First-principles data

According to DFT-PBEsol, the (111) surface of K2MoCl6 in Fm-3m (22.5 Å film) has an average distance from each atom to its closest neighbor of 2.589 Å, a height difference between the highest and lowest nuclei in the film of 19.61 Å and a minimum atomic pair distance r_min of 2.357 Å.

At the DFT-PBE level, a (001)-oriented surface of fcc Rh (7.7 Å thick film) shows an average distance from each atom to its closest neighbor of 2.657 Å, a height difference between the highest and lowest nuclei in the film of 5.621 Å and a minimum atomic pair distance r_min of 2.657 Å.

At the DFT-PBEsol level, a (110)-oriented surface of IrNi₂Cu in Pmmm (4.2 Å thick film) shows an average distance from each atom to its closest neighbor of 2.490 Å, a height difference between the highest and lowest nuclei in the film of 2.170 Å and a minimum atomic pair distance r_min of 2.470 Å.

At the DFT-PBE level, the (100) surface of ScTaO4 in Cmmm (13.4 Å film) shows an average distance from each atom to its closest neighbor of 1.933 Å, a height difference between the highest and lowest nuclei in the film of 13.21 Å and a minimum atomic pair distance r_min of 1.815 Å.

According to PBE+D3(BJ), a sheet of ordered In₀.₇₅Ga₀.₂₅Te₀.₅Se₀.₅ in Cm (1 monolayer) has an average distance from each atom to its closest neighbor of 2.654 Å, a vertical height h between the lowest and highest atoms of 5.627 Å, a unit cell dimension a of 4.090 Å and a lattice parameter b of 7.081 Å.

According to DFT-PBEsol, a (112̄0)-oriented surface of ordered Ge₀.₅SiSn₀.₅C in P3m1 (3.5 Å thick film) has an average distance from each atom to its closest neighbor of 1.922 Å, a height difference between the highest and lowest nuclei in the film of 3.139 Å and a minimum atomic pair distance r_min of 1.769 Å.

At the rev-vdW-DF2 level, a sheet of TaMoO₄ in Pm (1 monolayer) shows an average distance from each atom to its closest neighbor of 2.053 Å, a vertical height h between the lowest and highest atoms of 2.395 Å, a unit cell dimension a of 2.898 Å and a lattice parameter b of 5.029 Å.

According to DFT-r2SCAN, a (010)-oriented surface of GeSc₂SeTe₃ in Imm2 (11.6 Å thick film) has an average distance from each atom to its closest neighbor of 2.697 Å, a height difference between the highest and lowest nuclei in the film of 9.237 Å and a minimum atomic pair distance r_min of 2.533 Å.

At the rev-vdW-DF2 level, a sheet of GeBiInTe₄ in R3m (1 monolayer) shows an average distance from each atom to its closest neighbor of 2.957 Å, a vertical height h between the lowest and highest atoms of 10.98 Å and a unit cell dimension a of 4.264 Å.

At the DFT-PBEsol level, a (101̄0)-oriented surface of NiPt in R3̄m (3.9 Å thick film) shows an average distance from each atom to its closest neighbor of 2.474 Å, a height difference between the highest and lowest nuclei in the film of 2.813 Å and a minimum atomic pair distance r_min of 2.379 Å.

According to DFT-PBEsol, the (11-20) surface of GaAlNP in R3m (6.9 Å film) has an average distance from each atom to its closest neighbor of 1.921 Å, a height difference between the highest and lowest nuclei in the film of 5.956 Å and a minimum atomic pair distance r_min of 1.721 Å.

At the DFT-PBEsol level, a (111) film of LiZn (approx. thickness 14 Å, Al instead of the outermost Zn) shows an average distance from each atom to its closest neighbor of 2.591 Å, a vertical height h between the lowest and highest atoms of 13.01 Å and a distance from a substituted site to the nearest host atom in the film of 2.625 Å.

At the DFT-PBEsol level, a (101̄0)-oriented surface of wurtzite MgO in P6₃mc (11.4 Å thick film) shows an average distance from each atom to its closest neighbor of 1.934 Å, a height difference between the highest and lowest nuclei in the film of 9.396 Å and a minimum atomic pair distance r_min of 1.887 Å.

At the rev-vdW-DF2 level, a sheet of rhombohedral graphite (C) in R3̄m (2 layers thick) shows an average distance from each atom to its closest neighbor of 1.423 Å, a vertical height h between the lowest and highest atoms of 3.344 Å and a mean interlayer distance of 3.344 Å.

According to DFT-PBE, the (001) surface of In in Im-3m (9.5 Å film) has an average distance from each atom to its closest neighbor of 3.225 Å, a height difference between the highest and lowest nuclei in the film of 7.184 Å and a minimum atomic pair distance r_min of 3.207 Å.

According to DFT-PBEsol, a (010) film of ordered Sn₀.₅Ge₀.₂₅Si₀.₂₅ (thickness ≈ 8 Å, indices referred to the ordered cell, Pb substituted for the outermost Ge) has an average distance from each atom to its closest neighbor of 2.681 Å, a vertical height h between the lowest and highest atoms of 7.678 Å and a distance from a substituted site to the nearest host atom in the film of 2.745 Å.

At the PBE+D3(BJ) level, a sheet of ordered InSe₀.₅S₀.₅ in R3m (1 monolayer) shows an average distance from each atom to its closest neighbor of 2.594 Å, a vertical height h between the lowest and highest atoms of 5.284 Å and a unit cell dimension a of 3.936 Å.

At the DFT-PBE level, the (110) surface of TiMo4 in I4/m (10.0 Å film) shows an average distance from each atom to its closest neighbor of 2.610 Å, a height difference between the highest and lowest nuclei in the film of 8.658 Å and a minimum atomic pair distance r_min of 2.473 Å.

At the r2SCAN+D3(BJ) level, a sheet of Sn₃S₂Se₄ in R3 (1 monolayer) shows an average distance from each atom to its closest neighbor of 2.638 Å, a vertical height h between the lowest and highest atoms of 3.186 Å and a unit cell dimension a of 6.521 Å.

At the PBE+D3(BJ) level, a sheet of ordered InTe₀.₂₅S₀.₂₅Se₀.₅ in Cm (2 layers thick) shows an average distance from each atom to its closest neighbor of 2.644 Å, a vertical height h between the lowest and highest atoms of 14.02 Å and a mean interlayer distance of 8.408 Å.

At the DFT-PBE level, the (100) surface of LaCeO2Te in I4mm (4.1 Å film) shows an average distance from each atom to its closest neighbor of 2.436 Å, a height difference between the highest and lowest nuclei in the film of 3.737 Å and a minimum atomic pair distance r_min of 2.213 Å.

According to DFT-PBE, a (110)-oriented surface of galena (PbS) in Fm3̄m (6.4 Å thick film) has an average distance from each atom to its closest neighbor of 2.919 Å, a height difference between the highest and lowest nuclei in the film of 4.007 Å and a minimum atomic pair distance r_min of 2.919 Å.

According to DFT-PBEsol, a (101̄0)-oriented surface of Sc₂GaN₃ in P3̄m1 (8.1 Å thick film) has an average distance from each atom to its closest neighbor of 2.017 Å, a height difference between the highest and lowest nuclei in the film of 7.035 Å and a minimum atomic pair distance r_min of 1.900 Å.

According to DFT-PBE, a (112̄0)-oriented surface of hexagonal ZnS (5.8 Å thick film) has an average distance from each atom to its closest neighbor of 2.295 Å, a height difference between the highest and lowest nuclei in the film of 4.069 Å and a minimum atomic pair distance r_min of 2.264 Å.